When tricarbonyl(trimethylenemethane)ruthenium adsorbed on a full inhibitor layer of pyridine (bound by pyridine → C5H4N* + ½ H2; 4.6 per nm²), less one molecule per cell, on clean Mo(110) surface (supercell area of 1.54 nm²) is calculated with r2SCAN+rVV10, the d_min(C_molecule–C_inhibitor) is 3.06 Å, the precursor Ru height relative to the top of the undisturbed layer (highest heavy atom) is 3.0 Å and the sum of the Bader net atomic charges over the adsorbed molecule is -0.03 e.